DFT results

rev-vdW-DF2 run on CH3CH2I* → CH2CH2I* + H* on Ru(0001) at a MeCp precoverage of 1.9 nm⁻², 1.59 nm² cell (remark: this method missed its lab check on clean surfaces' barriers; any barrier to entering the layer is left out; the saddle is mainly another motion than the bond's breaking; further bonds break past the saddle; the top lies below the separated reactants or products) finished: energy of the activated complex relative to the reactant in the gas phase = -1.14 eV